| compound | symmetry | system | method | remark | specific surface energy [J m-2] |
|---|---|---|---|---|---|
| Zn3Mg2S4Se(010) | Cm | 7.8 Å slab | DFT-r2SCAN | - | 0.56 |
| TiW2 | I4/mmm | (001) surface, 9.5 Å film | DFT-PBEsol | - | 4.62 |
| WPt5Cu4 | P4/mmm | (101) surface, 10.9 Å film | DFT-HSE06 | doubtful: it includes the strain energy of another functional's geometry | 2.06 |
| La6CO5 | C2/m | (010) surface, 10.9 Å film | DFT-PBEsol | - | 1.16 |
| Ni6Y2B(111) | Fm-3m | 17.8 Å slab | DFT-HSE06 | doubtful: it includes the strain energy of another functional's geometry | 1.31 |
| IrFe5(010) | Cmmm | 8.6 Å slab | DFT-PBEsol | - | 3.04 |
| ScY5N6(010) | C2/m | 15.3 Å slab | DFT-r2SCAN | - | 2.32 |
| CoAuS2(010) | P2/c | 13.2 Å slab | r²SCAN+rVV10 | - | 0.93 |
| Mg4In3 | Immm | (110) surface, 7.8 Å film | DFT-r2SCAN | - | 0.49 |
| Mg5Au3 | I4/mcm | (100) surface, 10.6 Å film | DFT-HSE06 | doubtful: it includes the strain energy of another functional's geometry | 1.12 |
| La2H5(110) | I41/amd | 7.8 Å slab | DFT-r2SCAN | doubtful: it includes the strain energy of another functional's geometry | 0.88 |
| SnGe4S4Te(11-20) | R3m | 7.8 Å slab | DFT-r2SCAN | doubtful: it includes the strain energy of another functional's geometry | 0.06 |